We ran DFT-r2SCAN on a neutral Rb vacancy (V_Rb) (next to 6 O and 3 Pt) in Rb2PdPtO4 (Pm, #6) (32-atom supercell, referenced to the pure elements) and found that its ΔE_f is 3.55 eV.
We ran PET-MAD-S 1.6 (machine-learned potential) on a neutral Pd vacancy (V_Pd) (8-fold site) in LaPd2Al4Si (P4/nmm, #129) (32-atom supercell, referenced to the pure elements) and found that its ΔE_f is 3.19 eV.
When a neutral vanadium vacancy (Vac_V) in Ta2Nb3VC3 (P3m1, #156) (36-atom supercell, referenced to the pure elements) is calculated with DFT-PBEsol, the ΔE_f is 4.72 eV.
We ran DFT-r2SCAN on a neutral O vacancy (site 1 of 5) in ZnTe2V2O10 (P-1) (30-atom cell, from the pure elements) and found that its ΔE_f is 3.33 eV.
When a neutral Mg vacancy (V_Mg) in MgCuO2 (Cmme, #67) (32-atom supercell, referenced to the pure elements) is calculated with DFT (LDA) (remark: doubtful: it includes the strain energy of another functional's geometry), the ΔE_f is 5.73 eV.
We ran DFT-HSE06 on a neutral As-on-N antisite in In4NP2As (Pm) (32-atom cell, from the pure elements) (remark: doubtful: it includes the strain energy of another functional's geometry) and found that its ΔE_f is -2.06 eV.
When a neutral Hg-on-Zn antisite (site 2 of 3) in Cd2HgZn3S6 (P3m1) (36-atom cell, from the pure elements) is calculated with DFT-HSE06 (remark: doubtful: it includes the strain energy of another functional's geometry), the ΔE_f is 1.40 eV.
When a neutral Te vacancy (site 2 of 4) in CsTe4 (P21/c) (40-atom cell, Cs-rich) is calculated with DFT-r2SCAN, the ΔE_f is -0.04 eV.
When a neutral Ge vacancy (V_Ge) (site 3 of 3) in Ba2Pt3PdGe4 (P-4m2, #115) (30-atom supercell, referenced to the pure elements) is calculated with rMS-RPBEl (remark: doubtful: it includes the strain energy of another functional's geometry), the ΔE_f is 1.38 eV.
We ran DFT (LDA) on a neutral Ag vacancy (V_Ag) (site 2 of 3) in Ni6AuAg3In2 (P3m1, #156) (36-atom supercell, referenced to the pure elements) (remark: doubtful: it includes the strain energy of another functional's geometry) and found that its ΔE_f is 1.93 eV.
We ran r2SCAN+rVV10 on a neutral Ga vacancy (V_Ga) in La2Ir3Ga (R-3m, #166) (24-atom supercell, referenced to the pure elements) and found that its ΔE_f is 2.79 eV.
When a neutral Ag vacancy (V_Ag) in Co4Ni3Ag (P2/m, #10) (32-atom supercell, referenced to the pure elements) is calculated with DFT-r2SCAN, the ΔE_f is -0.07 eV.
We ran MACE-MPA-0 (machine-learned potential) on a neutral Ag-on-Se antisite (Ag_Se) in silver aluminium selenide (AgAlSe2) (P-4m2, #115) (32-atom supercell, referenced to the pure elements) and found that its ΔE_f is 2.87 eV.
When a neutral Ge-on-Sn antisite in SnGe11 (R3) (48-atom cell, Sn-rich) is calculated with DFT (LDA) (remark: doubtful: it includes the strain energy of another functional's geometry), the ΔE_f is -0.13 eV.
When a neutral Na vacancy (V_Na) in beta2-Na2ThF6 (27-atom supercell, referenced to the pure elements) is calculated with DFT-PBEsol, the ΔE_f is 6.51 eV.
When neutral interstitial N (N_i) in TiPt6In (P4/mmm, #123) (32-atom supercell, referenced to the pure elements) is calculated with vdW-DF2 (remark: doubtful: it includes the strain energy of another functional's geometry), the ΔE_f is 3.76 eV.
When a neutral V interstitial in VPd4Ni3Ge4 (Amm2) (36-atom cell, from the pure elements) is calculated with DFT-PBEsol, the ΔE_f is 1.81 eV.
When a neutral Te vacancy (V_Te) in Pb2CdSeTe2 (P-3m1, #164) (24-atom supercell, referenced to the pure elements) is calculated with MS-B86bl (remark: doubtful: it includes the strain energy of another functional's geometry), the ΔE_f is 1.80 eV.
We ran DFT-HSE06 on a neutral Ir-on-Al antisite (Ir_Al) in Ir7Al (Fm-3m, #225) (32-atom supercell, Al-rich conditions) (remark: doubtful: it includes the strain energy of another functional's geometry) and found that its ΔE_f is 2.57 eV.
We ran AM05 on a neutral N vacancy (3-fold site) in RbLaSiC4N8 (I-4) (30-atom cell, from the pure elements) (remark: doubtful: it includes the strain energy of another functional's geometry) and found that its ΔE_f is 3.05 eV.
We ran vdW-DF3-opt2 on a neutral Pd vacancy (V_Pd) (site 2 of 5) in Sc3Pd12Sb (P4/mmm, #123) (32-atom supercell, referenced to the pure elements) (remark: doubtful: it includes the strain energy of another functional's geometry) and found that its ΔE_f is 0.99 eV.
When a neutral Ta-on-Ni antisite (Ta_Ni) in TaRhNi4 (F-43m, #216) (24-atom supercell, referenced to the pure elements) is calculated with DFT (LDA) (remark: doubtful: it includes the strain energy of another functional's geometry), the ΔE_f is -0.28 eV.
We ran MS1 on a neutral C vacancy (V_C) (site 2 of 3) in Hf3Ta2C5 (C2/m, #12) (30-atom supercell, referenced to the pure elements) (remark: doubtful: it includes the strain energy of another functional's geometry) and found that its ΔE_f is 0.58 eV.
We ran DFT-r2SCAN on a neutral In vacancy (V_In) (next to 3 S and 3 Te) in In2GeSTe2 (P3m1, #156) (24-atom supercell, referenced to the pure elements) and found that its ΔE_f is 0.22 eV.